Simulation summary

[r²SCAN] Ni3Al (Pm-3m), O trapped at a vacancy of Ni, O next to 4 Ni (remark: run without spin, though r2SCAN would give the crystal moments): nearest O–Ni separation = 1.93 angstrom, distance from O to the nearest ideal Ni lattice site (vacant) = 1.01 angstrom